DFT results

aqueous-phase hydrolysis of the In-P linkage by water in the InCl2(H2O)-PH2 cluster representing InP, 3 further explicit waters, in pure water, hydrolysis; ωB97M-V/C-PCM//B3LYP-D4 (remark: this method missed its lab check; the metal has fewer neighbors than in many solids, so may react far more easily than its film; the metal may hold too few waters; ωB97M-V's barriers on metals are below measured ones); maximum Gibbs energy rise from the reactants or any minimum to a later transition state at 25 °C 79.5 kJ/mol; log₁₀(k_TST/s⁻¹) per bond (pure H₂O, 25 °C) -1.1
B adatom on Si-terminated NiSi2(111); optB88-vdW//rev-vdW-DF2 (remark: the same calculation in rev-vdW-DF2 missed its lab check); formation energy with BH3(g) and H2(g) as reference states 0.56 eV
N at the bcc Mo Σ11 (113)[1-10] symmetric tilt boundary, one solute atom per 0.99 nm²; PBEsol (remark: only its sign in r2SCAN was checked against measurements); change in ideal work of separation per segregant atom, Rice-Wang thermodynamic model, segregant remaining at its as-fractured site (negative if embrittling) 0.32 eV
amorphous phase of In-Ga-Zn-O with 3:1:2 cation stoichiometry, 14 O atoms (those within 4 Å of the defect) at an O vacancy (charge +2; the missing O was bonded to 1 In, 2 Ga and 1 Zn; nearest metals Zn at 2.0 Å, In at 2.1 Å, Ga at 2.2 Å, Ga at 2.3 Å and In at 3.7 Å); r2SCAN (remark: not checked against measurements; a learned potential made the glass; includes a lasting rearrangement of the glass; without the cell's charged background, about 0.2 eV higher per unit of positive charge); initial-state ⟨E_B(defect) − E_B(no defect)⟩ for the O 1s level of the same atoms 0.24 eV
Se_P substitutional impurity in free-standing 2D black phosphorus (phosphorene); HSE06 (remark: such sites, shapes and spins missed their lab check); total magnetic moment (spin only) in charge state -1 0.0 Bohr magnetons; nearest-neighbour Se–P distance in charge state -1 2.28 Å; Se Bader charge, charge state -1 -0.26 e
ferroelectric o-phase (Pca21) HfO2 (001) layer between two grounded Ta-terminated TaC (111) contacts, 8 cation planes thick, rock-salt TaC strained to fit the film, abrupt single-domain model, polarization counted from cubic fluorite; RPBE on r²SCAN+rVV10 geometries (remark: not checked against measurements); E_⊥ in the film (normal to the film plane, negative if opposing P) 3.4 MV/cm
gas-phase reaction BH2(iBu) → BH2 + iBu; a collision-limit estimate on CCSD(T)//PBE0-D3(BJ) (remark: not checked against measurements); log₁₀ of the upper-bound high-pressure-limit rate coefficient in s⁻¹ at 200 °C -28.3; log₁₀ of the upper-bound high-pressure-limit rate coefficient in s⁻¹ at 300 °C -20.1; log₁₀ of the upper-bound high-pressure-limit rate coefficient in s⁻¹ at 400 °C -14.3
wurtzite AlN with Sr on 4.17% of the cation sites and Sn on 4.17% of the cation sites, stress-free, one quasi-random Al44Sr2Sn2N48 cell; HSE06 on r²SCAN+rVV10 geometries (remark: this method missed its lab check); calculated band-gap energy (counting any defect levels) 4.13 eV